We ran RPBE on Ar solute at the Σ13 (510)/[001] symmetrical tilt grain boundary of bcc Mo (areal solute density 1/0.76 nm⁻²) (remark: the same calculation in r2SCAN missed its lab check) and found that its minimum segregation energy over all sites, relative to a substitutional site in bulk Mo (negative if bound) is -2.10 eV.